Computed values

formula  space group  case  functional  remark  result
Cr_W+V_S defect complex in free-standing 2H-WS2 single layer  -  -  r²SCAN+rVV10  not checked against measurements  formation energy when neutral (from bcc Cr, bcc W and α-S) 3.82 eV
bare Si(100) slab with p(2×2) dimer buckling  -  surface Si atom (bonded to 3 Si, and to C of the adsorbate; 0.4 Å below the adsorbate-free surface's top heavy atom) beside intact adsorbed COS, coverage 0.85 per nm²  r²SCAN ΔSCF on r²SCAN+rVV10 geometries  its lab check passed, but had no case like this; partly dissociated, with a bond stretched by over 18%  Si 2p3/2 binding energy (referenced to the vacuum level of the adsorbate-free surface, calibrated to one measured line) 104.51 eV; Si 2p3/2 CLS relative to the substrate component 0.26 eV; Si 2p3/2 CLS in the initial-state approximation, relative to the substrate peak 0.13 eV; screening component of the substrate-referenced silicon 2p3/2 binding-energy shift 0.13 eV
Mo  Im-3m  Li on Mo's site  DFT-r2SCAN  the same calculation in PBEsol missed its lab check  relaxation volume -2.9 Å3; slope of the defect formation energy versus biaxial strain in the (110) plane (tensile positive) 55 meV/%; strain coefficient of the formation energy for uniaxial stress along [100], tension positive 25 meV/%
low quartz (SiO2)  -  Si-site B, charge +1, spin 1, about C2 symmetry, nucleus: O with 1 B at 1.41 Å and 1 Si at 1.66 Å, 2.2 Å from the atom with the most spin, mean of 2 alike  DD-PBE0 on HSE06 geometries  a lower, rearranged state exists; HSE06, which gave the structure, may spread the hole too far  ¹⁷O A_iso -30.7 MHz; axial component of the ¹⁷O hyperfine tensor, (A∥ − A_iso)/2 -23.6 MHz; ¹⁷O quadrupole coupling constant 5.88 MHz; integrated spin magnetization in the atom's Voronoi volume 0.289 electrons
low-density amorphous InGaZnO4 (5.24 g/cm³)  -  O atom (bonded to 2 In and 1 Zn; 3.15 Å from the defect) at interstitial H (charge -1; as H on metal; nearest metals In at 1.9 Å, In at 2.1 Å, Ga at 3.1 Å, Zn at 3.3 Å and Zn at 3.5 Å)  DFT-r2SCAN  such values missed their lab check; a learned potential made the glass; usually not the lowest form at this charge  ¹⁷O quadrupole coupling C_Q (eQV_zz/h) 5.93 MHz; EFG asymmetry parameter η 0.61
interstitial hydrogen close to the interface of m-HfO2(001) with amorphous SiO2  -  3.2 Å into the amorphous SiO2 from interface 2, bonded to 1 O at charge +1, bonded to 1 Si at charge -1  DFT-HSE06  one site in one model; one charge is only metastable; its depth differs with its charge; this method missed its lab check; includes rebonding  offset ΔQ of the potential energy minima in the configuration coordinate diagram, +1/0 5.2 amu^½ Å
Mo-site Te in free-standing 2H-MoTe2 single layer  -  -  DFT-HSE06  the defect holds the carrier little better than the perfect sheet does; such values missed their lab check  (-/2-) charge transition level above the VBM 1.64 eV; (-/2-) charge transition level below the CBM -0.08 eV; ε(-1/-2) − E_vac -3.57 eV
pair of neutral Cs and Hg atoms in vacuum  -  lowest electronic state found, spin-unrestricted  scalar-relativistic r²SCAN  -  expectation value of S² at a separation of 0.4 Å 3.76; expectation value of S² at a separation of 0.45 Å 0.76; expectation value of S² at a separation of 0.5 Å 0.76; expectation value of S² at a separation of 0.6 Å 3.76; expectation value of S² at a separation of 0.7 Å 3.76; expectation value of S² at a separation of 0.8 Å 8.76
Rh-substituting W at the [001] symmetric tilt Σ5 (310) grain boundary in CsCl-type RhAl  -  one solute atom per 0.84 nm²  DFT-r2SCAN  not checked against measurements  solute-induced change in the work of separation per solute atom in the Rice-Wang model, solute staying where cleavage leaves it (negative = embrittling) 1.61 eV; solute-induced change in work of separation, without solute migration to a more stable surface site 0.31 J/m2; E_seg^FS (substitutional in bulk RhAl → as-cleaved surface site, negative = bound) 0.74 eV
bare Ru(0001)  -  surface Ru atom (bonded to 9 Ru, and to Cl of the adsorbate; level with the adsorbate-free surface's top heavy atom; one of 6 alike) beside intact adsorbed TiCl4, coverage 0.99 per nm²  PBEsol ΔSCF on r²SCAN+rVV10 geometries  its lab check passed, but had no case like this  BE(Ru 3d5/2) relative to the Fermi edge with single-line experimental calibration 279.72 eV; Ru 3d5/2 CLS relative to the substrate component -0.27 eV
gaseous RuMeF3⁺  -  doublet, rearranged, cation of: trifluoro(methyl)ruthenium  ωB97X-D3(BJ)  a ground state's spin is unsure; lacks the spin-orbit correction  distance between the ruthenium and carbon atoms 3.196 Å; shortest Ru–F distance 1.779 Å
cubic Al  Fm-3m, No. 225  pair of substitutional copper (replacing aluminum) and interstitial oxygen atoms, 108-site supercell, 2.17 Å apart, sharing no host neighbours, O beside 3 Al  DFT-r2SCAN  -  minimum O-Al distance 1.82 Å
β-Si3N4(0001) with 6.0 NH2 and 6.0 NH per nm²  -  C atom (bonded to 3 H and C; one of 3 alike) of intact adsorbed GaEt3, coverage 0.67 per nm²  PBEsol ΔSCF on r²SCAN+rVV10 geometries  not checked against measurements  C 1s BE shift from TEGa vapor (reference atom: C bonded to 3 H and C) -1.89 eV
reaction of W(O)2(OH)(OW(O)2(OH)) with H2SO4 in water to give W(O)2(OH)(OS(O)2(OH)) and W(O)2(OH)2  -  undissociated molecules at 1 mol/L in pure water, no explicit solvent  ωB97M-V/C-PCM//B3LYP-D4  checked against only a few measurements  ΔrG(25 °C) 28.4 kJ/mol
diamond-cubic Ge  Fd-3m, No. 227  C substitutional adjacent to interstitial H, in its lowest form at each charge  DFT-HSE06  -  ε(0/-1) − E_VBM at ΔV/V = -1.5% (hydrostatic) 0.445 eV; ε(0/-1) − E_VBM at ΔV/V = +1.5% (hydrostatic) 0.518 eV; (0/-1) transition level above the valence band maximum under -2% biaxial (001) in-plane strain, for the lowest-energy orientation 0.312 eV; (0/-1) transition level above the valence band maximum under +2% biaxial (001) in-plane strain, for the lowest-energy orientation 0.362 eV; ε(0/-1) − E_VBM for the lowest-energy orientation under [110] uniaxial stress at -1% strain 0.401 eV; ε(0/-1) − E_VBM for the lowest-energy orientation under [110] uniaxial stress at +1% strain 0.457 eV
Br⁻ formation from gaseous NbBr4 by electron-induced ion-pair dissociation, leaving NbBr3⁺  -  -  PBE0-D3(BJ)//ωB97X-D3(BJ)  not checked against measurements  minimum energy thermochemically required for the reaction at 0 K 8.01 eV
F⁻ formation from gaseous NbF2 by electron-induced ion-pair dissociation, leaving NbF⁺  -  -  r²SCAN-D4//ωB97X-D3(BJ)  not checked against measurements  minimum energy thermochemically required for the reaction at 0 K 10.70 eV
aqueous [Co(NH3)(H2O)5]²⁺ ion  -  octahedral, quartet  B3LYP-D4/C-PCM with no outer waters  -  internuclear distance between the most positively charged H and the O bonded to it 0.971 Å; zero-point vibrational energy (ZPVE) 420.8 kJ/mol; CN of Co 6
polar orthorhombic HfO2 (S.G. 29, Pca21), 3.12% O site vacancies, uncompensated  -  (001) film at 0% biaxial strain, Hf32O62 cell, uniform polarization reversal with oxygen crossing the cation planes, through Pbcm  DFT-r2SCAN  the same calculation in r2SCAN+rVV10 missed its lab check; real films switch at far lower fields  Ec,int from the path's maximum slope, forward direction 17.4 MV/cm; backward-switching intrinsic Ec, from the steepest gradient of the energy–polarization path 17.4 MV/cm
the reaction CH3OH* + Cl* → CH3O* + HCl* on Ir(111) precovered with 7.8 Cl per nm²  -  1.03 nm² cell  optB88-vdW//rev-vdW-DF2  the same calculation in rev-vdW-DF2 missed its lab check on clean surfaces' barriers; the layer rearranges into a higher form than its reference, and a lower one may exist; the barrier may be too high, as the path starts above the reactants' lowest state; the search may have missed a lower arrangement of the layer  Ea relative to separately adsorbed reactants 1.31 eV; Ea,rev (from separately adsorbed products) 0.33 eV
zinc-blende GaAs  -  interstitial Ti  DFT-HSE06  a lower state may be missing; spin-orbit coupling matters here, and is left out; less sure for a partly filled d or f shell; this method missed its lab check  (2+/+) charge transition level above the VBM 0.56 eV; (2+/+) charge transition level below the CBM 0.80 eV
orthorhombic TiSi  Pnma, No. 62  -  RPBE on rescaled r²SCAN geometries  not checked against measurements  area-normalized bulk ballistic conductance G_bal/A along [010] at room temperature 0.252 ×10¹⁵ S/m²
the gas-phase dissociative ionization e⁻ + GeMe3F → GeMe2F + CH3⁺ + 2 e⁻  -  -  CCSD(T)//ωB97X-D3(BJ)  not checked against measurements  minimum energy thermochemically required for the reaction at 0 K 13.34 eV
vapor-phase Fe(CO)3(PH3) splitting into neutral Fe(CO)2(PH3) and CO fragments  -  -  ωB97M-V//ωB97X-D3(BJ)  not checked against measurements; a ground state's spin is unsure  bond strength (BDE, 0 K) 1.40 eV
amorphous SiO2 with one OH group to six Si (modelled as Si36O75H6)  -  reaction Si-OH + HCl → Si-Cl + H2O of one molecule with one Si-OH bond, at one 1.62 Å bond picked as typical, with the attacked Si bonded to 4 O, and the leaving O to 1 H and 1 Si at an angle of 114° to the bond  rev-vdW-DF2 on r²SCAN+rVV10 geometries  not checked against measurements; the glass is a bond-switching model  initial-state energy (molecule next to the bond) referenced to the free gas and the bare glass -0.45 eV
Au adsorbed on free-standing monolayer 1T-SnSe2  -  -  r²SCAN+rVV10 + SOC  such values missed their lab check  (+/0) charge transition level above the VBM 0.64 eV; (+/0) charge transition level below the CBM 0.43 eV; ε(+1/0) − E_vac -5.65 eV
cubic ZrN  Fm-3m, No. 225  Mo diffusion by exchange with a vacancy, on Zr's site, paired with a vacancy of Zr, rich limits set by the pure elements or spontaneous vacancies, ignoring other compounds  RPBE on r²SCAN geometries  the same calculation in r2SCAN missed its lab check; diffusion in real samples may be far faster  Ea for diffusion, equilibrium cv, Zr-rich 5.48 eV; Ea for diffusion, equilibrium cv, N-rich 3.51 eV
pair of neutral Rh and W atoms in vacuum  -  lowest electronic state found, spin-unrestricted  scalar-relativistic MP2  less sure, as one determinant describes the pair poorly; unlike r2SCAN's  twice the total spin projection (2S_z) at 2 Å 1
bixbyite-type In2O3(111) prefluorinated with 3.4 F/nm² in bridge sites, after uptake of 0.6 HF/nm²  -  1.78 nm² cell  r²SCAN+rVV10  from a provisional projection  ⟨ICOHP⟩ of intact O–In back bonds, before modification, surface O sites taking up 1 added H -4.26 eV; avg. ICOHP (O–In back bonds, intact), after modification, surface O bound to 1 added H -2.58 eV
the aqueous conversion of [Ru(C4H5NO4)(H2O)3]⁺ (octahedral, doublet, ligand bound by 1 amine N and 2 carboxyl O) to [Ru(C4H6NO4)(OH)(H2O)3]⁺ (octahedral, doublet, ligand bound by 1 amine N and 1 carboxyl O, protonated at carboxyl O)  -  balanced by liquid water; ligand, in any protonation state: L-aspartate  ωB97M-V/SMD//B3LYP-D4 with no outer waters  not checked against measurements  standard Gibbs energy change at 25 °C 25.4 kJ/mol
(-111) crystal plane of beta-phase ZrF4, as a surface  -  reaction Zr* + 4 F* + Hhfac(g) → Zr vacancy + ZrF3(hfac)(g) + HF(g) at a top Zr atom (originally bonded to 6 F), 1.80 nm² cell  ωB97M-V//r²SCAN+rVV10  r2SCAN+rVV10 missed its lab check on which materials etch  ΔE_overall per atom removed 2.62 eV
amorphous In-Ga oxide (In:Ga = 1:1)  -  O atom (bonded to 2 In and 1 Ga; 2.43 Å from the defect) at an O vacancy holding one H (charge +1; as H on metal; the missing O was bonded to 2 In and 1 Ga; nearest metals Ga at 1.7 Å, In at 2.1 Å, In at 2.8 Å, Ga at 3.1 Å and Ga at 3.2 Å)  DFT-r2SCAN  not checked against measurements; a learned potential made the glass; without the cell's charged background, about 0.2 eV higher per unit of positive charge; with the core hole its sign may differ  initial-state O 1s core-level binding energy shift relative to the O average in the defect-free film 0.13 eV; O 1s BE shift (initial state only, same atom, defective minus pristine) 0.31 eV